## NH₂⁻ + Cu DEA channel of gaseous Cu(NH₂)
ωB97M-V//ωB97X-D3(BJ) results
remark: not checked against measurements
0 K thermochemical limit for the reaction: 1.90 eV

## the gas-phase dissociative ionization e⁻ + HfCp2Br → HfCp2⁺ + Br + 2 e⁻
PBE0-D3(BJ)//ωB97X-D3(BJ) results
remark: not checked against measurements
0 K thermochemical limit for the reaction: 10.06 eV